Simulation summary

At the r2SCAN level, the 10 O atoms (those within 4 Å of the defect) at an O vacancy (charge 0; the missing O was bonded to 2 In and 1 Ga; nearest metals Ga at 1.5 Å, In at 1.7 Å, In at 2.5 Å, Ga at 2.8 Å and Zn at 3.1 Å) in a-InGaZnO (In:Ga:Zn = 2:3:1) (remark: not checked against measurements; a learned potential made the glass) shows a site-averaged initial-state O 1s CLBE shift relative to the same sites without the defect of -0.01 eV. At the ωB97M-V//ωB97X-D3(BJ) level, the gas-phase oxidative addition Rh(hfac)(CO)2 + NH3 → RhH(hfac)(NH2)(CO)2 (hfac: hexafluoroacetylacetonate) shows a quantum tunnelling correction factor at 100 °C from the Eckart model for the highest transition state of 2.2, a quantum tunnelling correction factor at 200 °C from the Eckart model for the highest transition state of 1.6, a quantum tunnelling correction factor at 300 °C from the Eckart model for the highest transition state of 1.4 and a quantum tunnelling correction factor at 400 °C from the Eckart model for the highest transition state of 1.3. According to LAK on r2SCAN geometries, a Zn atom (neighbours O at 1.90, 1.99, 2.04 and 2.04 Å; nearest metal Ga at 2.62 Å; 2.44 Å from the defect) at interstitial H (charge +1; as a hydroxyl; nearest metals Zn at 2.4 Å, Zn at 2.6 Å, Zn at 2.8 Å, Ga at 2.9 Å and In at 3.0 Å) in a-InGaZnO (In:Ga:Zn = 1:1:2) (remark: such values missed their lab check; a learned potential made the glass; includes a lasting rearrangement of the glass) has a nuclear quadrupole coupling constant C_Q of ⁶⁷Zn of -20.8 MHz and a η (EFG) of 0.76. According to B3LYP-D4/C-PCM, the intermediate in the aqueous cleavage of the Si-N bond of Si(OSi(OH)3)(OH)2-NHSiH3 (a cluster model of nitride with silica on it) by HF with HCl (3 further explicit waters, etchant at 1 mol/L, its parts already together, associative path; at this point: adduct) has a r(Si–N_leaving) of 1.967 Å, an interatomic distance between Si and F in the new bond of 1.726 Å and a new bond–leaving group bond angle of 177 °. At the PBEsol on HSE06 geometries level, a Ti_{Hf}-Zr_{Hf} pair in monoclinic HfO₂ (space group P2₁/c, #14) (charge -2, spin 1, about C1 symmetry, nucleus: O with 1 Zr at 1.96 Å, 1 Hf at 2.05 Å and 1 Ti at 2.14 Å, 2.14 Å from the atom with the most spin) shows a ¹⁷O Fermi contact term of 3.82 MHz, an anisotropic ¹⁷O hyperfine coupling constant b (A∥ = a + 2b) of 0.39 MHz, a nuclear quadrupole coupling constant of ¹⁷O of -0.80 MHz and a site spin magnetisation (Voronoi-cell integration) of 0.040 electrons. According to HISS, an O vacancy near the interface of SiO2 on the polar faces of GaN (1.4 Å into the amorphous SiO2 from interface 2, the N face, (000-1), of GaN against SiO2) (remark: one site in one model; one charge is only metastable; includes a wider rearrangement of the stack; the same calculation in HSE06 missed its lab check) has an E(+2/+1) − EV, with EV of GaN of 4.09 eV. At the transition-state theory on PBEsol level, a lone Pt adatom at a square-microfaceted A step on Hf(0001) (remark: the same calculation in r2SCAN+rVV10 missed its lab check on barriers) shows a ledge-diffusion hop rate per path along the step bottom at 25 °C of 5.1 s⁻¹, a ledge-diffusion hop rate per path along the step bottom at 100 °C of 1100 s⁻¹, a ledge-diffusion hop rate per path along the step bottom at 250 °C of 520000 s⁻¹ and a ledge-diffusion hop rate per path along the step bottom at 400 °C of 1.6e+07 s⁻¹. At the harmonic transition-state theory on r2SCAN+rVV10//rev-vdW-DF2 level, the reaction SiH3Cl* → SiH2Cl* + H* on Si-terminated MnP-type RhSi(011) (axes b < a < c) precovered with 4.4 CH2CHCH2 per nm² (1.58 nm² cell) (remark: the same calculation in rev-vdW-DF2 missed its lab check on clean surfaces' barriers; an adsorbed state may be short-lived; the layer rearranges into a higher form than its reference, and a lower one may exist; DFT didn't follow the whole path) shows a log10 k_fwd (s⁻¹) at 200 °C of 3.7, a log10 k_fwd (s⁻¹) at 300 °C of 5.0 and a log10 k_fwd (s⁻¹) at 400 °C of 5.9.